amorphous HfO2 with 6.7 F atoms/nm², surface Hf atom (bonded to 5 O and F, and to N of the adsorbate; 3.4 Å below the adsorbate-free surface's top heavy atom) beside intact adsorbed SiMe2(NMe2)2, surface coverage 0.84 nm⁻²; HSE06 ΔSCF on r²SCAN+rVV10 geometries (remark: its lab check passed, but had no case like this; one small patch, and a learned potential made the glass; the surface is metastable, as it has a lower form; its calibration, in a metal, may not carry over; less sure for a transition metal in a compound); core-level Hf 4f7/2 binding energy (from the vacuum level of the adsorbate-free surface, calibrated to one measured line): 22.35 eV